- monoclinic HfO2 (space group P21/c), F on O's site, on the 4e site with 3 Hf + 1 O neighbours at a mean 2.19 Å: hybrid DFT (HSE06) (remark: a charge may not be stable; this method missed its lab check on levels) emission FWHM at 300 K for hole capture in charge state 0 0.65 eV
- hexagonal Ru (space group P63/mmc), Mn replacing Ru at the I1 fault, (0001) plane,: DFT (r2SCAN) (remark: this method missed its lab check) change in fault energy per 1% of sites, estimated for a dilute random solid solution -9.5 mJ/m²
- the reaction IrF6* + Zn* → IrF5* + ZnF* on Ir(111): RPBE//rev-vdW-DF2 barrier height from the separately adsorbed reactants 0.31 eV
- gas-phase reaction As(vinyl)3 → AsH(vinyl)2 + C2H2: ωB97M(2)//PBE0-D3(BJ) (remark: not checked against measurements) reaction enthalpy ΔHr at T = 298 K 157.3 kJ mol⁻¹
- bilayer of α-In2Se3 (fourfold side up) on α-In2Se3 (fourfold side down) in AbBcA AcBbA stacking, vertical pressure Pz = 1 GPa, site labels in bottom-up order, uppercase anions: DFT (LDA) (remark: not checked against measurements; a layer's own planes slip at some shifts, so it may keep its form only by symmetry) energy (enthalpy) relative to AbBcA BaCcB stacking 177.47 meV per unit cell, van der Waals gap (distance between facing atomic planes) 3.515 Å
- Si, Zn interstitial (Zn_i): DFT (r2SCAN) (remark: the spin is unsure; a lower state may be missing) number of unpaired electrons in the +2 charge state 0.0, number of unpaired electrons in the +1 charge state 1, number of unpaired electrons in the 0 charge state 0.0, m_loc(Zn), q = +1, PAW-sphere projection 0.16 μB
- the gas-phase reaction cyclo[CH(SiCl3)CHCHCHCH] → cyclo[C(SiCl2)CHCHCHCH] + HCl: CCSD(T)//PBE0-D3(BJ) (remark: not checked against measurements) reaction enthalpy ΔrH at T = 298 K 294.9 kJ mol⁻¹
- a-InGaZnO4, Ga atom (bonded to 4 O; 3.18 Å from the defect) at interstitial H (charge -1; as H on metal; nearest metals Ga at 1.7 Å, Zn at 1.8 Å, Ga at 2.9 Å, Zn at 2.9 Å and Ga at 3.2 Å): LAK on r2SCAN geometries (remark: such values missed their lab check; a learned potential made the glass; usually not the lowest form at this charge) ⁷¹Ga QCC (C_Q) -10.1 MHz
- solid Ru(C9H15O2)3 (C9H15O2 has SMILES CCCCC(C(C)=O)=C(C)[O-]), molecular crystal, space group P-1, 2 formula units per primitive cell, hypothetical packing copied from the Co analogue: rev-vdW-DF2 average ruthenium–oxygen bond length 1.995 Å, closest approach of oxygen and hydrogen atoms in different molecules 2.31 Å, shortest intermolecular H···H distance 2.18 Å, closest approach of carbon and hydrogen atoms in different molecules 2.79 Å, closest approach of ruthenium and carbon atoms in different molecules 4.36 Å
- a free-standing (011) film of 8 cation layers cut from polar orthorhombic (Pca21) Hf0.5Zr0.5O2, polar axis c, Hf and Zr in alternate planes, with 1 × (Cl⁻ added on the positive face and H⁺ added on the negative face) per 37 Å² cell: r2SCAN+rVV10 (remark: not checked against measurements) (d_1,2 − d_bulk)/d_bulk for cation planes numbered from the +P face -21.3 %, (d_2,3 − d_bulk)/d_bulk for cation planes numbered from the +P face 9.8 %, (d_3,4 − d_bulk)/d_bulk for cation planes numbered from the +P face -3.0 %, (d_4,5 − d_bulk)/d_bulk for cation planes numbered from the +P face 2.5 %, (d_5,6 − d_bulk)/d_bulk for cation planes numbered from the +P face -2.3 %, (d_6,7 − d_bulk)/d_bulk for cation planes numbered from the +P face 4.5 %
- surface-bound Al(CH3CH(CH2)CH3)2(acac) on RhAl(110) terminated by both aluminum and rhodium atoms, acac: acetylacetonate: optB88-vdW//rev-vdW-DF2 (remark: the same calculation in rev-vdW-DF2 missed its lab check) E_ads (negative if bound) -1.84 eV, E_form using solid Al and CH4, H2O and H2 gases as references 6.29 eV
- cubic AlMo3 (space group Pm-3n), at stoichiometry: PBEsol + transition-state theory with r2SCAN vibrations (remark: the same calculation in r2SCAN missed its lab check on diffusion in compounds; a lower path may exist) activation energy for net-transport (not tracer) diffusion of Al at 300 °C 7.21 eV, log10 D_Al (cm²/s) at 100 °C, net transport, not tracer -94.6, log10 D_Al (cm²/s) at 300 °C, net transport, not tracer -60.6, log10 D_Al (cm²/s) at 400 °C, net transport, not tracer -51.2
- amorphous mixed oxide of indium, gallium and zinc in the atomic proportions 5:1:6, Zn atom (bonded to 4 O; 3.40 Å from the defect) at an O vacancy holding two H (charge +2; as one H on metal and a hydroxyl; the missing O was bonded to 3 In; nearest metals In at 2.0 Å, In at 2.3 Å, In at 2.6 Å, In at 2.9 Å and In at 3.3 Å): HSE06 on r2SCAN geometries (remark: such values missed their lab check; a learned potential made the glass) ⁶⁷Zn quadrupolar coupling constant C_Q 23.9 MHz
- Me-amd adsorbed on Si-terminated MnP-type RhSi(011) (axes b < a < c), Me-amd: N,N'-dimethylacetamidinate: rev-vdW-DF2 (remark: this method missed its lab check) formation energy taking CH4(g), NH3(g) and H2(g) as reference states 2.61 eV
- dissociation of adsorbed SiHCl into adsorbed SiCl and H on the Ni/Si-terminated NiSi(111) surface: rev-vdW-DF2 (remark: this method missed its lab check; the saddle is mainly another motion than the bond's breaking) reaction barrier measured from the adsorbed reactant 0.28 eV
- F absorbed interstitially just beneath the Al3Sc(111) surface with Al/Sc termination, weakest-bound F at 4.6 atoms/nm² (4/cell), most stable site at 2.15–4.3 Å depth, others still adsorbed: rev-vdW-DF2 lowest of the three vibrational frequencies of F (host atoms fixed) 207 cm^-1, ν_mid(F) (middle of 3 modes, fixed host) 267 cm^-1, frozen-host frequency of the hardest of the three vibrational modes of the fluorine atom 279 cm^-1